Computed values

formula	symmetry	system	functional	remark	result
Co (0001), bare	-	MoCl5 adsorbed on a full inhibitor layer of (dimethylamino)trimethylsilane (bound by SiMe3(NMe2) → SiC5H14N* + ½ H2; 2.0 per nm²), 1.47 nm² surface unit cell, gas-phase pressure of 10 Pa	transition-state theory on r²SCAN+rVV10	not checked against measurements; the inhibitors move aside, over an unknown barrier; with estimated vibrations	log10 of the equilibrium fractional coverage of the molecular (non-dissociated) precursor state at 400 °C, ignoring its reactions 0.0
α-cristobalite SiO$_{2}$(101) with a surface fluorine density of 4.9 nm⁻²	-	etch step (*O)SiF3 + COF2(g) → *OCOF + SiF4(g) (COF2 breaking the last Si-O back bond; once the site has reacted with 2 HF), 1.63 nm² slab model	r²SCAN+rVV10	not checked against measurements; a better way to the gas may need less	energy required to desorb the volatile reaction product 0.33 eV
additional copper atom in the amorphous Ta$_{3}$N$_{5}$ matrix	-	E$_{F}$ − E$_{VBM}$ = E$_{g}$/2	PBEsol on r²SCAN geometries	not checked against measurements; a learned potential made the glass	thermodynamically stable charge state 1 e
gaseous IrF(NH2)⁻	-	anion of: amidofluoroiridium	ωB97M-V//ωB97X-D3(BJ)	-	lowest-energy spin multiplicity 3
the reaction COH* → OH* + C* on Si-terminated C54-TiSi2(111)	-	-	RPBE//rev-vdW-DF2	-	forward barrier E$_{a}$,fwd, referenced to the adsorbed reactant 0.27 eV
polar o-ZrO$_{2}$ with 3.12% of the cations replaced by Ba and 1.56% of the O sites left vacant as compensation	-	polar-phase (001) in-plane lattice, ε$_{∥}$ = -3%, this phase in its lowest-energy epitaxial orientation, single quasirandom Zr$_{31}$BaO$_{63}$ supercell	r²SCAN+rVV10	not checked against measurements	energy relative to the polar orthorhombic Pca2_1 film -59.9 meV per formula unit
hydroxylated monoclinic ZrO2(-111), with 4.5 bridging OH per nm²	-	reaction MoCp2H2 → MoH(C5H5)2* + H* (MoCp2H2 = bis(cyclopentadienyl)dihydridomolybdenum), 1.33 nm² cell	ωB97M-V//r²SCAN+rVV10	r2SCAN+rVV10 missed its lab check on barriers	TS energy relative to separated reactants 1.45 eV
an extra Al atom in amorphous SiOₓ with x = 1.5	-	mean over cells' lowest sites	r2SCAN	not checked against measurements; the glass is a bond-switching model; inside a band	transition level (3+/+) above E$_{v}$ -0.39 eV
C-substituted Mo(110) (one host atom replaced in the top layer)	-	C displaced from the lattice site after relaxation	rev-vdW-DF2	-	perpendicular height of carbon measured from the outermost atoms of the clean surface -0.70 Å; off-centre displacement of the carbon atom 1.08 Å; shortest d(C–Mo) 2.10 Å; partial charge on C from Bader analysis -1.21 e; greatest distance moved by a host atom 0.19 Å
anatase TiO2 with 1 Ca for Ti and 2 Ta for Ti in 8 formula units	-	lowest arrangement found, stress-free, space group P1, the ideal anatase cell's axes a ≤ b	LDA	not checked against measurements; the cell is polar, so this may be a frozen ferroelectric's response; includes local shifts around the defects	polarization P from ionic displacements and formal charges 9.7 μC/cm²
additional magnesium atom in the amorphous MgAl$_{2}$O$_{4}$ matrix	-	+2 charge state, average over supercells	r2SCAN	a learned potential made the glass	Bader charge of Mg at the migration saddle point 1.75 e; M$_{tot}$ (migration transition state) 0 μ_B; distance from Mg to its nearest atom at the transition state of migration 1.92 Å; host strain energy at the saddle point of the hop 4.10 eV
the gas-phase ion-pair formation e⁻ + CuF → Cu⁺ + F⁻ + e⁻	-	-	r²SCAN-D4//ωB97X-D3(BJ)	not checked against measurements	thermochemical threshold E$_{th}$(0 K) 9.18 eV
SiCl$_{2}$/Cu(111)	-	-	detailed balance with unit sticking on optB88-vdW//rev-vdW-DF2	the same calculation in rev-vdW-DF2 missed its lab check on binding energies	log10 of the desorption rate constant in s⁻¹ at 200 °C -2.6; log10 of the desorption rate constant in s⁻¹ at 300 °C 0.7; log10 of the desorption rate constant in s⁻¹ at 400 °C 2.9
lithium–silver neutral-atom pair in isolation	-	unrestricted formalism, lowest electronic state obtained	scalar-relativistic r²SCAN	-	⟨S²⟩ at 1.4 Å 0.00; ⟨S²⟩ at 1.5 Å 0.00; ⟨S²⟩ at 1.6 Å 0.00; ⟨S²⟩ at 1.8 Å 0.00; ⟨S²⟩ at 2 Å 0.00
the reaction CH3NH* → CH3* + NH* on N-terminated ε-TaN(10-11)	-	-	rev-vdW-DF2	not checked against measurements	energy change of the surface reaction, each species adsorbed on its own -0.91 eV
enargite-type Cu$_{3}$SbS$_{4}$	-	r2SCAN-optimized geometry, lattice parameters a > b > c	PBEsol	its Fermi surface is small, so slight doping could change this greatly; it has a gap, or nearly one, in some functional, so may be no metal	ρ₀λ product along a (constant mean free path approximation) 176 ×10⁻¹⁶ Ω m²; resistivity–mean free path product for transport along b, constant-λ approximation 288 ×10⁻¹⁶ Ω m²; ρ₀λ product along c (constant mean free path approximation) 330 ×10⁻¹⁶ Ω m²; resistivity-mean free path product ρλ in the constant-λ approximation (from the orientationally averaged conductivity) 246 ×10⁻¹⁶ Ω m²
gas-phase reaction PH2(OMe) → PH + MeOH	-	-	transition-state theory on PBE0-D3(BJ)	not checked against measurements; the products need a change of spin	decadic logarithm of k∞ in s⁻¹ at a temperature of 200 °C -15.3; decadic logarithm of k∞ in s⁻¹ at a temperature of 300 °C -10.3; decadic logarithm of k∞ in s⁻¹ at a temperature of 400 °C -6.7
hydroxylated m-HfO$_{2}$(-111) (2.3 terminal OH and 2.3 μ-OH per nm²)	-	band of the rock of CH3 bonded to Si (mixed with the antisymmetric Si-C stretch of CH3 bonded to Si; the 3rd highest in wavenumber of 3 such; 3 modes per cell) at the reacting site after the step O-H* + SiMe3Cl → O-SiMe3* + HCl, A$_{cell}$ = 1.3 nm²	r²SCAN+rVV10	such values missed their lab check in r2SCAN+rVV10; the product may have lower forms	harmonic band position averaged over modes with intensities as weights 679 cm^-1; harmonic frequency with H replaced by D 542 cm^-1
surface reaction CH$_{2}$N_ads → HCN_ads + H_ads on TiN(100), N/Ti termination	-	-	optB88-vdW//rev-vdW-DF2	not checked against measurements	energy change of the surface reaction, each species adsorbed on its own 0.90 eV
3C-gallium phosphide	-	P-site Ge (Ge$_{P}$), N$_{defect}$ = 1e20 cm^-3, charge state -1, free-carrier scattering omitted	r²SCAN + T-matrix and Boltzmann transport	this method missed its lab check on dopants that give free carriers; the defect's scattering is probably a little low	lattice thermal conductivity (LTC) at T = 200 K 89.0 W/m·K; lattice thermal conductivity (LTC) at T = 400 K 45.9 W/m·K; lattice thermal conductivity (LTC) at T = 600 K 31.0 W/m·K
non-resonant production of the fragment ion pair Cu⁺ + NH$_{2}$⁻ by electron impact on gaseous Cu(NH$_{2}$)	-	-	B2GP-PLYP-D3(BJ)//ωB97X-D3(BJ)	not checked against measurements	thermochemical threshold E$_{th}$(0 K) 9.72 eV
the reaction Ta(CH3)3Cl2* + Al(CH3)2* → Ta(CH3)3Cl* + Al(CH3)2Cl* on Al-terminated Al3Ta(110)	-	-	r²SCAN+rVV10//rev-vdW-DF2	the same calculation in rev-vdW-DF2 missed its lab check; an adsorbed state has a lower form, perhaps behind a barrier; only an estimate, as no saddle converged	E$_{a}$ relative to separately adsorbed reactants 0.33 eV
zinc-blende SiGe	F-43m	defect pair of a Si-site vacancy and a Ge-site vacancy (V$_{Si}$–V$_{Ge}$), ordered alloy, q = -3, S = 1/2, approximately C1 symmetry	r²SCAN on HSE06 geometries	sensitive to the k-mesh	net spin magnetization summed over all Ge sites 0.62 electrons; net spin magnetization summed over all Si sites 0.38 electrons
4H-silicon carbide	P6$_{3}$mc	defect pair of the C self-interstitial and Si-site vanadium, 4H polytype, charge -1, C3v symmetry, local vibrational mode: the only one, an asymmetric C-C-V stretch	PBEsol at r²SCAN's lattice	-	mode frequency (harmonic) 1535 cm^-1
extra H atom at an interstitial site in an Mo(110)/a-Al$_{2}$O$_{3}$/Mo(110) sandwich	-	N = 8.9×10¹³ cm⁻², 1.3 Å from the electrode's outermost plane at interface 1	r2SCAN	one site in one model; only its sign was checked against measurements	change in electron barrier height, ΔΦ$_{B}$,n (positive = higher EWF) 0.01 eV
a-InGaZnO$_{4}$ (low density, 4.75 g/cc)	-	O atom (bonded to 2 Ga and 1 Zn at 1.81 to 1.93 Å), quenched, defect-free, sample ID 1	r2SCAN	such values missed their lab check; a learned potential made the glass	¹⁷O NMR quadrupolar coupling parameter C_Q 5.11 MHz; asymmetry parameter η of the electric field gradient tensor 0.28
acid hydrolysis of the Si-N bond in the silicon oxynitride cluster model Si(OSiH$_{3}$)$_{2}$(NH$_{2}$)-NHSiH$_{3}$ by aqueous H$_{3}$O⁺	-	explicit solvation by 3 further H2O, 1 mol dm⁻³ etchant, by an associative mechanism	r²SCAN-D4/SMD//B3LYP-D4	this method missed its lab check; the change with temperature is unreliable; ωB97M-V's Si-N barriers are far below those from measured etch rates	common logarithm of the transition-state theory (TST) rate per bond per second in 1 molar etchant at 80 °C 7.4; common logarithm of the transition-state theory (TST) rate per bond per second in 1 molar etchant at 160 °C 6.4
(10-14) CoCl$_{2}$	-	reaction Co* + Cl* + H(Me2amd)(g) → Co(Me2amd)* + HCl(g) (Me2amd = N,N'-dimethylacetamidinate) at a top Co atom (originally bonded to 5 Cl), A = 1.49 nm² per surface cell	RPBE//r²SCAN+rVV10	not checked against measurements; another spin state is close in energy	energy of reaction for ligand uptake 0.75 eV
amorphous Al2O3 with 7.2 OH per nm²	-	reaction O-H* + MoCp2H2 → O-MoH2(C5H5)* + CpH (MoCp2H2 = bis(cyclopentadienyl)dihydridomolybdenum), 1.11 nm² cell, gas at 10 Pa	transition-state theory on rev-vdW-DF2//r²SCAN+rVV10	this method missed its lab check on sticking probabilities; one patch of a glass that a learned potential made; the slab has a lower form	Arrhenius activation energy of the reaction from the adsorbed state at 250 °C 1.51 eV; log10 of the rate constant from the adsorbed state in s⁻¹ at 250 °C -1.9; log10(k$_{rev}$/s⁻¹) at 250 °C 7.7; lg of the reactive collision probability at the surface at 250 °C -10.8
the reaction SiCl* + H* → HCl* + Si* on Ni/Si-terminated NiSi(111)	-	-	RPBE//rev-vdW-DF2	-	E$_{a}$ relative to separately adsorbed reactants 1.76 eV
amorphous Ga$_{2}$O$_{3}$ (a-Ga$_{2}$O$_{3}$)	-	Ga atom (with a share of the trapped electrons; neighbours O at 1.87, 1.87 and 1.97 Å; nearest metal Ga at 2.45 Å; 1.27 Å from the defect) at an O vacancy (charge 0; the missing O was bonded to 3 Ga; nearest metals Ga at 1.3 Å, Ga at 1.7 Å, Ga at 3.0 Å, Ga at 3.2 Å and Ga at 3.3 Å)	LAK ΔSCF on r²SCAN geometries	not checked against measurements; a learned potential made the glass; includes a lasting rearrangement of the glass	gallium 2p core-level binding energy minus its mean value in the film without defects 0.02 eV
ferroelectric Pca2_1 Hf$_{0.5}$Zr$_{0.5}$O$_{2}$(111) film sandwiched between Ru(0001) electrodes under short-circuit conditions	-	6 cation planes thick, ordered alloy, hcp Ru strained to fit the film, abrupt single-domain model, polarization counted from cubic fluorite, with 1/2 F added for each outermost cation at its top interface, polarized toward the top interface, planes counted from the interface that the polarization points away from	r²SCAN+rVV10	not checked against measurements	DOS at the Fermi level in cation layer 1 0.084 per eV per cation; DOS at the Fermi level in cation layer 2 0.0049 per eV per cation; DOS at the Fermi level in cation layer 3 0.00023 per eV per cation; DOS at the Fermi level in cation layer 4 0.00018 per eV per cation; DOS at the Fermi level in cation layer 5 0.0036 per eV per cation; DOS at the Fermi level in cation layer 6 0.079 per eV per cation